DFT results

Q: What does ωB97M-V//ωB97X-D3(BJ) give for gaseous NbHEt4 (name: tetraethylhydridoniobium)?
A: The Nb-centred 4d character of the orbital holding the additional electron in the structurally relaxed anion is 88 %, the H-centred 1s character of the orbital holding the additional electron in the structurally relaxed anion is 7 % and the r.m.s. radius of the attached electron's orbital in the geometry-optimised anion is 1.6 Å.